Simulation summary

According to r2SCAN, monoclinic CuNbO₃ in C2/m has a density of 4.93 g/cm³, an energy above competing phases of 32 meV/atom and a cohesive energy of 5.91 eV/atom.
At the r2SCAN level, trigonal KLaCu₂As₂ in P-3m1 shows a density of 5.43 g/cm³, an energy above competing phases of -10 meV/atom, a cohesive energy of 3.87 eV/atom and a states at Fermi level of 0.11 per eV per atom.
At the r2SCAN level, monoclinic RbBaSiO₃(OH) in P2₁ shows a density of 4.14 g/cm³, an energy above competing phases of 26 meV/atom and a cohesive energy of 5.20 eV/atom.
According to r2SCAN, monoclinic pentavanadium octasulfide in C2/m has a density of 3.76 g/cm³, an energy above competing phases of -21 meV/atom and a cohesive energy of 4.81 eV/atom. Experimentally, it has a density of 3.9 g/cm³ (single crystal, F2/m setting, measured density).